[r2SCAN] cubic AlIrLiTa in F4̄3m: conduction-band effective mass = 0.33 m_e
[LDA] Cs3Na3H4F2 in Amm2: hole effective mass m_h* harmonically averaged over directions = 1.051 m_e
[LDA] cubic GaIn in Fd3̄m: electronic DOS in a window of about ±0.2 eV centered on the Fermi energy = 0.444 states/eV per atom
[HSE06] tetragonal As₅GaIn₄ in I4̄: calculated energy gap = 0.53 eV [experiment: Ga0.2In0.8As (alloy, F-43m): band gap = 0.51 eV (film, 300 K, direct; epitaxial single crystal on (100) GaAs, n = 1e17-1e18 cm-3, electroreflectance)]
[WC] tetragonal GaNaSe₂ in I4/mcm: hole effective mass m_h* harmonically averaged over directions = 0.589 m_e, maximum phonon frequency at Γ (simulation cell) = 280.1 cm-1
[LDA] SrZnOTe in P63mc, +0.75% biaxial strain in the (10-10) plane: calculated lowest direct band-gap energy E_dir = 1.621 eV
[MACE-MPA-0 (machine-learned potential)] Y4AgIn in P4/mmm: cell volume per atom = 28.3 A^3/atom
[PET-OMAD-S (machine-learned potential)] cubic BiIn₄N₃ in P4̄3m: Hill shear modulus = 23.37 GPa, isotropic Young's modulus in the Voigt–Reuss–Hill (VRH) scheme = 64.43 GPa, maximum phonon frequency at Γ (simulation cell) = 424.8 cm-1, ΔH_mix relative to InN (F4̄3m) and InBi (F4̄3m) = 341.3 meV per atom, ν_VRH = 0.379, isotropic aggregate V_P = 4.013 km s⁻¹
[LDA] WAl in Cmcm: cell volume per atom = 14.8 A^3/atom
[r2SCAN] trigonal Br₆CsSbZn in P312: one-third of the trace of the high-frequency dielectric tensor = 3.414, isotropically averaged refractive index n(λ → ∞) = 1.848, double refraction (n_e − n_o) = -0.259
[DD-RSH-CAM] hexagonal aluminum monosulfide (AlS) in P6₃/mmc, under 1.5 GPa pressure: calculated lowest direct band-gap energy E_dir = 3.546 eV
[r2SCAN] tetragonal C₂SiTi in P4̄m2, under uniaxial strain of +2.4% in the [100] direction: cell volume per atom = 11.9 A^3/atom
[PBEsol] cubic MgOSc₃ in Pm3̄m: min. optical phonon freq. at Γ (imag. as negative) = 200.7 cm-1, electron-phonon mass enhancement parameter λ = 0.182, electron mean free path (EMFP) at 300 K = 9.366 nm
[PET-OMAD-S (machine-learned potential)] tetragonal PdTi₂Zr in P4/mmm: bulk modulus B_0 = 113 GPa
[PET-OMat-S (machine-learned potential)] CaCuAs in P63/mmc: min. optical phonon freq. at Γ (imag. as negative) = 78.70 cm-1
[r2SCAN+SOC] MgY2Ni2 in Immm, at 1.5 GPa: electronic DOS in a window of about ±0.2 eV centered on the Fermi energy = 0.707 states/eV per atom